Within LDA, cubic NiO2 (nickel oxide) (Fm-3m, No. 225) is found to have a volume of 8 Å³ per atom. Within PBEsol+DMFT, Ba2Pd3O5 (Cmmm) (at 5 GPa) is found to have a largest lasting moment of a d shell in the paramagnet of 0.023 μB and a largest instantaneous moment of a d shell of 0.801 μB. Within HSE06, tetragonal Be2P4SiSn (I-4, No. 82) is found to have a computed band gap of 1.7 eV. Ni2In-type Mn2Sn (spins ferromagnetic) was studied in vdW-DF-C09, where its density of states within about 0.4 eV of the Fermi level equals 0.871 states/eV per atom, its spin polarisation near the Fermi level equals -29.13 % and its largest spin moment on one atom equals 2.965 μB. rhombohedral Mg3HgZnSe5 (magnesium mercury zinc selenide) (R3m, No. 160) was studied in HSE06, where its formation energy equals -1.1 eV per atom. Fe3Ni (Immm) was studied in RPA@PBEsol (remark: doubtful: it includes the strain energy of another functional's geometry), where its formation energy equals 0.0 eV per atom. Within MS0, triclinic C6H10Cl4N4Pt (P-1, No. 2) (at 0.5 GPa) is found to have a computed band gap of 2.7 eV. Within evGW@r²SCAN, tetragonal F4Xe (I4/m, No. 87) (at 8 GPa) is found to have a computed smallest direct gap of 7.700 eV. Within PET-OMat-S (machine-learned potential), B1 ClTl (+1% biaxial strain in the (110) plane) is found to have an energy relative to the unstrained cell of 0.606 meV/atom and a mean in-plane stress, positive in tension of 0.270 GPa. Ge2Sn2SeTe3 (C2/m) was studied in HSE06, where its computed band gap equals 0.4 eV. Within HSE06, rhombohedral Cd2Pb3S3Te2 (R3m, No. 160) (-1.5% uniaxial strain along [1-100]) is found to have a computed smallest direct gap of 1.400 eV, an energy relative to the unstrained cell of 0.563 meV/atom and a uniaxial stress, positive in tension of -0.731 GPa. Within r²SCAN, tetragonal intermetallic W4Mo3 (I4/mmm, No. 139) (+2% uniaxial strain along [110]) (remark: doubtful) is found to have a density of states within about 0.2 eV of the Fermi level of 0.444 states/eV per atom. Within rev-vdW-DF2, tetragonal intermetallic CrAg2 (I4/mmm, No. 139) is found to have a magnetic moment of 0.0 μB per atom. Within PBEsol+DMFT, rhombohedral CuAgIrBr6 (copper silver iridium bromide) (R3, No. 146) (-1.2% biaxial strain in the (0001) plane) is found to have a largest lasting moment of a d shell in the paramagnet of 0.000 μB, a largest instantaneous moment of a d shell of 0.091 μB and a mass enhancement of the quasiparticles of 1.000. monoclinic intermetallic Ti2W5 (C2/m, No. 12) (+1.6% uniaxial strain along [010]) was studied in PET-OMat-S (machine-learned potential), where its volume equals 16 Å³ per atom. Within WC, orthorhombic intermetallic Eu2Pd2Al (Fdd2, No. 43) is found to have a magnetic moment of 2.8 μB per atom. Within r²SCAN, brookite O2Ti (Pbca, No. 61) is found to have a computed smallest direct gap of 2.685 eV. Measurements on O2Ti (Pbca) find a band gap of 3.2 eV (brookite, direct). Within r²SCAN, Cu2ZnO4 (I41/a) (-1.2% biaxial strain in the (001) plane) is found to have an energy relative to the unstrained cell of 2.665 meV/atom and a mean in-plane stress, positive in tension of -3.626 GPa. orthorhombic Sr2Cu3O5 (strontium copper oxide) (Cmmm, No. 65) (-2% biaxial strain in the (010) plane) was studied in PBEsol, where its density of states within about 0.2 eV of the Fermi level equals 0.305 states/eV per atom, its energy relative to the unstrained cell equals 5.742 meV/atom and its mean in-plane stress, positive in tension equals -3.648 GPa. tetragonal YMnSb2 (yttrium manganese antimonide) (P4/nmm, No. 129) was studied in PET-OMat-S (machine-learned potential), where its formation energy equals -0.5 eV per atom. MgIrZn2O6 (R3) (at 5 GPa) was studied in PBEsol, where its volume equals 10 Å³ per atom. Within PBEsol+U, trigonal BaNiO2 (barium nickel oxide) (P3121, No. 152) (spins parallel) is found to have a largest spin moment on one atom of 1.692 μB. L12 Cu3Pd (-1.5% uniaxial strain along [110]) was studied in WC (remark: doubtful: the k-mesh, or the interpolation on it, may be too coarse), where its density of states within about 0.2 eV of the Fermi level equals 0.363 states/eV per atom and its mean Fermi velocity equals 7.061 10⁵ m/s. Within PBEsol, trigonal BC2Hf6 (P-31m, No. 162) (P-31m order with 67% unlike pairs) is found to have a density of states within about 0.4 eV of the Fermi level of 0.730 states/eV per atom.